DFT results

Compound & Symmetry & Case & Theory & Remark & Result \\
\hline
ordered Hf₀.₅Ti₄.₅Ge₃ & P312, No. 149 & Hf_Ti (q = 0) (site 1 of 4), 32-atom cell, from the pure elements & r²SCAN+SOC & doubtful: it includes the strain energy of another functional's geometry & E_form -0.1 eV \\
BiTeSe₄ & P1̄, No. 2 & - & rVV10 & - & N(E) within ~0.2 eV of E_F 0.557 states/eV per atom \\
Pt₅Ru₃ & P4/mmm, No. 123 & - & optB86b-vdW & - & N(E) within ~0.4 eV of E_F 1.316 states/eV per atom \\
Zr₃CP & Cmcm, No. 63 & - & DFT (PBEsol) & - & calculated energy gap 0.0 eV \\
Ti5In4Al & P4/mmm & - & SevenNet-l3i5 (machine-learned potential) & without LO-TO splitting & ω_max(Γ) 313 cm⁻¹ \\
Al₆TiSc & P4/mmm, No. 123 & Al_Sc (q = 0), 32-atom cell & DFT (PBEsol) & - & N(E) within ~0.4 eV of E_F 0.439 states/eV per atom \\
AuSrP & P6̄m2, No. 187 & - & MACE-MPA-0 (machine-learned potential) & - & incompressibility 64 GPa \\
Co₂Mg₂Si & P4/mbm, No. 127 & - & r2SCAN meta-GGA & - & length of lattice vector a 5.755 Å; length of lattice vector c 4.224 Å; density 4.619 g/cm3; mean nearest-neighbour distance 2.381 Å; mean interatomic distance between cobalt and its 3 nearest neighbouring atoms 2.240 Å \\
GaCuLa & P31m, No. 157 & Pt_Cu (next to 3 Ga and 6 La), 1 in 18 & HSE06 hybrid DFT & - & N(E) within ~0.4 eV of E_F 0.458 states/eV per atom \\
Zr2TiS2Se4 & P3m1 & neutral F interstitial, 36-atom cell, from the pure elements & r²SCAN+D3(BJ) & - & E_form -1.9 eV \\
CuSc₆Te₂ & P6̄2m, No. 189 & I_Te, 1 in 6 & DFT (PBEsol) & - & substitutional energy 0.9 eV \\
Pd₃MgO₆ & Cmmm, No. 65 & Li_Mg, 1 in 4 & vdW-DF-C09 & doubtful: it includes the strain energy of another functional's geometry & substitutional energy 3.0 eV \\
PtY₂Si(010) & Amm2, No. 38 & 9.9 Å film & PET-OMAD-S (machine-learned potential) & - & surface energy σ 1.3 J/m² \\
Hf₃Si & I4/mmm, No. 139 & V_Hf (q = 0) (site 1 of 2), 36-atom cell & DFT (PBEsol) & - & N(E) within ~0.4 eV of E_F 0.839 states/eV per atom \\
V3MnGa2C2 & P3m1 & - & r²SCAN+rVV10 & - & N(E) within ~0.4 eV of E_F 0.451 states/eV per atom; near-E_F spin polarization -18.65 %; largest atomic spin magnetic moment 2.702 μB \\
pyrochlore Mo₂Y₂O₇ & - & Bi_Mo, 1 in 8 & r2SCAN meta-GGA & - & N(E) within ~0.4 eV of E_F 0.189 states/eV per atom; near-E_F spin polarization 99.78 %; net spin magnetisation per cell 13 μB; largest atomic spin magnetic moment 1.582 μB \\